First-principles data

According to PET-OMAD-S (machine-learned potential), a nitrogen substitutional on sulfur in CuAlSTe (I212121) (sublattice concentration 1/8) has a substitution energy of 0.99 eV.